DFT results

Ba2Bi2Sr [Cmc2_1, orthorhombic] / r²SCAN+rVV10 / rms displacement along one axis at 0 K (Ba): 0.047 Å / rms displacement along one axis at 0 K (Sr): 0.047 Å / rms displacement along one axis at 0 K (Bi): 0.041 Å